DFT results

DFT (PBE) predicts that a two-dimensional crystal of monoclinic WMoS₂Se₂ (space group Cm, No. 8) (1 monolayer) has a VBM depth below vacuum of 5.4 eV.